First-principles data

PBE0-D3(BJ) on r²SCAN+rVV10 geometries predicts that the reaction W-O + H2O → W-OH + H-O of one molecule with one W-O bond in amorphous-phase WO$_3$ (at one 1.83 Å bond picked as typical, with the attacked W bonded to 6 O, and the leaving O to 2 W at an angle of 112° to the bond) (remark: barely checked against measurements; a learned potential made the glass; its cells are open ones, with large voids; probably about 0.2 eV too low, to judge by coupled cluster on molecules; the search is unsure in glasses with a metal; the attacked bond doesn't fully break) has a transition-state energy (relative to the free gas and the empty glass) of 0.55 eV. rev-vdW-DF2 on r²SCAN+rVV10 geometries gives the reaction Si-O + NH3 → Si-NH2 + H-O of one molecule with one Si-O bond in densified non-crystalline SiO$_2$ (at one 1.65 Å bond picked for a low transition state, with the attacked Si bonded to 4 O, and the leaving O to 2 Si at an angle of 123° to the bond) (remark: barely checked against measurements; the glass is a bond-switching model; probably about 0.2 eV too low, to judge by coupled cluster on molecules) a transition-state energy (relative to the free gas and the empty glass) of 0.41 eV and an activation barrier (from the molecule's lowest state beside the bond) of 0.85 eV. r²SCAN on r²SCAN+rVV10 geometries predicts that the reaction Si-H + NH3 → Si-NH2 + H2 of one molecule with one Si-H bond in hydrogenated silicon-rich silicon nitride (SRN, a-SiN:H, H atomic fraction 13%) represented by Si$_{52}$N$_{56}$H$_{16}$ (at one 1.49 Å bond picked for a low product, with the attacked Si bonded to 1 H, 2 N and 1 Si, and the leaving H to 1 Si) (remark: barely checked against measurements; the glass is a bond-switching model; probably about 0.2 eV too low, to judge by coupled cluster on molecules) has a transition-state energy (relative to the free gas and the empty glass) of 1.00 eV and an activation barrier (from the molecule's lowest state beside the bond) of 1.21 eV. rev-vdW-DF2 on r²SCAN+rVV10 geometries gives the reaction Ge-Ge + H2S → Ge-SH + H-Ge of one molecule with one Ge-Ge bond in amorphous-phase GeSe (mean over 3 typical bonds) (remark: barely checked against measurements; a learned potential made the glass; probably about 0.2 eV too low, to judge by coupled cluster on molecules; many such bonds gave no path; at some sites the attacked bond doesn't fully break; at some sites it includes a lasting rearrangement of the glass) a transition-state energy (relative to the free gas and the empty glass) of 1.47 eV. r²SCAN+rVV10 predicts that the reaction Si-Si + H2S → Si-SH + H-Si of one molecule with one Si-Si bond in hydrogenated amorphous silicon carbide (SiC:H) with 42% H (modelled as Si40C44H60) (at one 2.39 Å bond picked for a low product, with the attacked Si bonded to 2 C and 2 Si, and the leaving Si to 1 H, 2 C and 1 Si at angles of 98°, 116° and 116° to the bond) (remark: barely checked against measurements; the glass is a bond-switching model; other bonds change too; probably about 0.2 eV too low, to judge by coupled cluster on molecules) has a transition-state energy (relative to the free gas and the empty glass) of 1.90 eV and an activation barrier (from the molecule's lowest state beside the bond) of 1.59 eV. rev-vdW-DF2 on r²SCAN+rVV10 geometries gives the reaction Si-O + CH3OH → Si-OCH3 + H-O of one molecule with one Si-O bond in amorphous-phase HfSiO$_4$ (at one 1.63 Å bond picked as typical, with the attacked Si bonded to 4 O, and the leaving O to 1 Si and 1 Hf at an angle of 137° to the bond) (remark: barely checked against measurements; a learned potential made the glass; other bonds change too; probably about 0.2 eV too low, to judge by coupled cluster on molecules; the search is unsure in glasses with a metal; the highest of 2 saddles; the attacked bond doesn't fully break; a higher saddle may lie on the way) a transition-state energy (relative to the free gas and the empty glass) of 2.19 eV. rev-vdW-DF2//r²SCAN+rVV10 predicts that the etch step (*Ge)2(*GeH)Ge(OH) + HBr(g) → (*Ge)2(*GeH)GeBr + H2O(g) (HBr replacing OH) on OH/H-terminated Ge(100)-(2×1) (one of each per dimer, all OH on one side of the row) (at the Ge that starts bonded to O at 1.80, Ge at 2.44, Ge at 2.45 and Ge at 2.52 Å, whose 1.80 Å bond breaks, 1.28 nm² cell) (remark: r2SCAN+rVV10 missed its lab check on barriers; a higher saddle may lie on the way; the saddle covers only a later part of the step) has a transition-state energy (relative to the separated reactants) of -0.87 eV and an overall barrier (largest rise from any state to a later one, desorption included) of 0.57 eV. r²SCAN on r²SCAN+rVV10 geometries gives the reaction Si-C + HBr → Si-Br + H-C of one molecule with one Si-C bond in amorphous silicon oxycarbide with 9% C and no H (modelled as Si42C10O64) (at one 1.97 Å bond picked for a low transition state, with the attacked Si bonded to 2 O and 2 C, and the leaving C to 4 Si at angles of 84°, 104° and 129° to the bond) (remark: barely checked against measurements; the glass is a bond-switching model; probably about 0.2 eV too low, to judge by coupled cluster on molecules) a transition-state energy (relative to the free gas and the empty glass) of 1.43 eV and an activation barrier (from the molecule's lowest state beside the bond) of 1.38 eV.